DFT results

r²SCAN+rVV10 gives the (010) surface of ZrTiN2 (Pmmn) (8.8 Å film) a calculated energy band gap of 0.00 eV.